Calculations on RbFeInF6 (C2) with r²SCAN+U yield an average volume per atom of 18.1 A^3/atom.
Calculations on ZrRu2RhB (P4/mmm) with r2SCAN yield an average volume per atom of 13.8 A^3/atom.
With r²SCAN+U, we obtain for BaCrUO6 (C2) an average volume per atom of 15.9 A^3/atom.
With r2SCAN, we obtain for La4CoSnBi (Cmcm) an average volume per atom of 32.0 A^3/atom.
With r²SCAN+rVV10, we obtain for Ba2CaSnTe4 (P2/m) an average volume per atom of 37.5 A^3/atom.
Calculations on Mg6IrAg5 (Immm) with r2SCAN yield an average volume per atom of 17.4 A^3/atom.
Calculations on Tl3PuS3 (P2_1/m) with r²SCAN+rVV10 yield an average volume per atom of 29.2 A^3/atom.
With r2SCAN, we obtain for Ba2Sr2Ga3 (C2/m) an average volume per atom of 36.2 A^3/atom.
Calculations on Cs2CuI2Cl4 (I4/mmm) with r²SCAN+rVV10 yield an average volume per atom of 32.1 A^3/atom.
Calculations on In2AsSe (R-3m) with r2SCAN yield an average volume per atom of 23.8 A^3/atom.
With r2SCAN, we obtain for Y2ZrN3 (I4/mmm) an average volume per atom of 13.7 A^3/atom.
With r2SCAN, we obtain for AgAuSn4 (I-4m2) an average volume per atom of 24.2 A^3/atom.